At the ωB97M-V//ωB97X-D3(BJ) level, the gas-phase ion-pair formation e⁻ + Ti(NCO)(NMe2)3 → Ti(NMe2)3⁺ + NCO⁻ + e⁻ (remark: not checked against measurements) shows an Eth (thermochemical, 0 K) of 7.08 eV.

At the PBE0-D3(BJ)//ωB97X-D3(BJ) level, the gas-phase dissociative ionization e⁻ + TiF2(NMe2)2 → TiF2(NMe2) + NMe2⁺ (rearranged) + 2 e⁻ (remark: not checked against measurements) shows an Eth (thermochemical, 0 K) of 8.93 eV.